When ordered Ta0.5Nb0.5C in C2, no. 5 is calculated with DFT-PBE, the average distance between C and its 5 nearest neighbours is 2.195 Å.